Simulation summary

monoclinic hafnium oxide (P21/c), point defect P_i, +3 charge state, 1 × 10²⁰ defects per cm³, excluding scattering by free carriers, isotropic average by PBEsol (partly with r2SCAN force constants) + T-matrix and Boltzmann transport (remark: the same calculation in r2SCAN missed its lab check on dopants that give free carriers; the defect's scattering is probably a little low; the host's anharmonic force constants fit less well than usual) => lattice contribution to the thermal conductivity at 200 K 14.0 W m-1 K-1, lattice contribution to the thermal conductivity at 400 K 7.66 W m-1 K-1, lattice contribution to the thermal conductivity at 600 K 5.50 W m-1 K-1
MgO (Fm-3m), interstitial C, charge +4, no free-carrier scattering, 1e20 defects/cm³ by HSE06 (partly with r2SCAN force constants) + T-matrix and Boltzmann transport (remark: the same calculation in r2SCAN missed its lab check on dopants that give free carriers; the defect's scattering is probably a little low) => lattice contribution to the thermal conductivity at 200 K 46.3 W m-1 K-1, lattice contribution to the thermal conductivity at 400 K 26.5 W m-1 K-1, lattice contribution to the thermal conductivity at 600 K 18.6 W m-1 K-1
indium gallium zinc oxide (R3m), point defect Mn_In, orientationally averaged, ordered configuration, 1×10²⁰ cm⁻³ defects in the +1 charge state with 3 unpaired electrons each, without scattering by free carriers by r2SCAN + T-matrix and Boltzmann transport (remark: this method missed its lab check on dopants that give free carriers; the defect's scattering is probably a little low; leaves out scattering by the defect's spin or reorientation; the change in the bonds probably reaches beyond the atoms calculated; the real, disordered material conducts heat much less well) => lattice contribution to the thermal conductivity at 200 K 35.8 W m-1 K-1, lattice contribution to the thermal conductivity at 400 K 15.5 W m-1 K-1, lattice contribution to the thermal conductivity at 600 K 9.87 W m-1 K-1
beta-gallium oxide (C2/m), point defect Ni_Ga, q = +1 defects on Ga(oct) sites at 1E20/cm³, excl. free-carrier scattering, directional avg. by r2SCAN + T-matrix and Boltzmann transport (remark: this method missed its lab check on dopants that give free carriers; the defect's scattering is probably a little low; the change in the bonds probably reaches beyond the atoms calculated) => lattice contribution to the thermal conductivity at 200 K 28.6 W m-1 K-1, lattice contribution to the thermal conductivity at 400 K 12.8 W m-1 K-1, lattice contribution to the thermal conductivity at 600 K 8.33 W m-1 K-1
α-alumina (R-3c), point defect Cu_i, charge state +2, 1 unpaired electron, free-carrier scattering neglected, defect concentration 1×10²⁰ cm⁻³, directionally averaged by PBEsol (partly with r2SCAN force constants) + T-matrix and Boltzmann transport (remark: the same calculation in r2SCAN missed its lab check on dopants that give free carriers; the defect's scattering is probably a little low; leaves out scattering by the defect's spin or reorientation; sensitive to a small gap between the defect's levels) => lattice contribution to the thermal conductivity at 200 K 39.6 W m-1 K-1, lattice contribution to the thermal conductivity at 400 K 19.2 W m-1 K-1, lattice contribution to the thermal conductivity at 600 K 13.4 W m-1 K-1
gallium antimonide, point defect H_i, charge state -1, free-carrier scattering neglected, defect concentration 1 × 10²⁰ cm⁻³ by PBEsol (partly with r2SCAN force constants) + T-matrix and Boltzmann transport (remark: the same calculation in r2SCAN missed its lab check on dopants that give free carriers; the defect's scattering is probably a little low; from a small supercell, whose images affect the defect strongly; the host's gap nearly or wholly closes in this functional) => lattice contribution to the thermal conductivity at 200 K 20.5 W m-1 K-1, lattice contribution to the thermal conductivity at 400 K 11.7 W m-1 K-1, lattice contribution to the thermal conductivity at 600 K 8.11 W m-1 K-1
cubic boron arsenide (F-43m), point defect Fe_i, charge state +1, 3 unpaired electrons, free-carrier scattering neglected, defect concentration 1 × 10²⁰ cm⁻³ by PBEsol (partly with r2SCAN force constants) + T-matrix and Boltzmann transport (remark: the same calculation in r2SCAN missed its lab check on dopants that give free carriers; leaves out scattering by the defect's spin or reorientation; rough, as its electronic state depends on the k-points; sensitive to a small gap between the defect's levels) => lattice contribution to the thermal conductivity at 200 K 192 W m-1 K-1, lattice contribution to the thermal conductivity at 400 K 107 W m-1 K-1, lattice contribution to the thermal conductivity at 600 K 82.6 W m-1 K-1
zinc-blende GaAs (F-43m), interstitial Au, charge +1, no free-carrier scattering, 1e20 defects/cm³ by r2SCAN + T-matrix and Boltzmann transport (remark: this method missed its lab check on dopants that give free carriers; the defect's scattering is probably a little low) => lattice contribution to the thermal conductivity at 200 K 22.1 W m-1 K-1, lattice contribution to the thermal conductivity at 400 K 14.0 W m-1 K-1, lattice contribution to the thermal conductivity at 600 K 10.4 W m-1 K-1
wurtzite beryllium oxide, point defect La_Be, +1 charge state, 1 × 10²⁰ defects per cm³, excluding scattering by free carriers, isotropic average by PBEsol (partly with r2SCAN force constants) + T-matrix and Boltzmann transport (remark: the same calculation in r2SCAN missed its lab check on dopants that give free carriers; the defect's scattering is probably a little low) => lattice contribution to the thermal conductivity at 200 K 133 W m-1 K-1, lattice contribution to the thermal conductivity at 400 K 105 W m-1 K-1, lattice contribution to the thermal conductivity at 600 K 81.2 W m-1 K-1
zinc-blende Ge0.5Si0.5, point defect Cr_Ge, ordered cell, 1 × 10²⁰ defects per cm³, each with charge -1 and 3 unpaired electrons, no phonon scattering by free carriers by PBEsol (partly with r2SCAN force constants) + T-matrix and Boltzmann transport (remark: the same calculation in r2SCAN missed its lab check on dopants that give free carriers; leaves out scattering by the defect's spin or reorientation; rough, as its electronic state depends on the k-points; the real, disordered material conducts heat much less well) => lattice contribution to the thermal conductivity at 200 K 28.6 W m-1 K-1, lattice contribution to the thermal conductivity at 400 K 20.7 W m-1 K-1, lattice contribution to the thermal conductivity at 600 K 16.5 W m-1 K-1
zinc oxide, point defect Fe_i, q = +3, S = 5/2, n_def = 1×10²⁰ cm⁻³, without phonon–carrier scattering, orientational average by HSE06 (partly with r2SCAN force constants) + T-matrix and Boltzmann transport (remark: the same calculation in r2SCAN missed its lab check on dopants that give free carriers; the defect's scattering is probably a little low; leaves out scattering by the defect's spin or reorientation) => lattice contribution to the thermal conductivity at 200 K 29.8 W m-1 K-1, lattice contribution to the thermal conductivity at 400 K 17.8 W m-1 K-1, lattice contribution to the thermal conductivity at 600 K 12.8 W m-1 K-1
zinc selenide, point defect As_Se, charge state -1, free-carrier scattering neglected, defect concentration 1 × 10²⁰ cm⁻³ by r2SCAN + T-matrix and Boltzmann transport (remark: this method missed its lab check on dopants that give free carriers; the defect's scattering is probably a little low; the change in the bonds probably reaches beyond the atoms calculated) => lattice contribution to the thermal conductivity at 200 K 26.9 W m-1 K-1, lattice contribution to the thermal conductivity at 400 K 12.4 W m-1 K-1, lattice contribution to the thermal conductivity at 600 K 7.68 W m-1 K-1
zinc telluride, point defect As_Te, charge state -1, free-carrier scattering neglected, defect concentration 1 × 10²⁰ cm⁻³ by HSE06 (partly with r2SCAN force constants) + T-matrix and Boltzmann transport (remark: the same calculation in r2SCAN missed its lab check on dopants that give free carriers; the defect's scattering is probably a little low) => lattice contribution to the thermal conductivity at 200 K 24.8 W m-1 K-1, lattice contribution to the thermal conductivity at 400 K 11.6 W m-1 K-1, lattice contribution to the thermal conductivity at 600 K 7.07 W m-1 K-1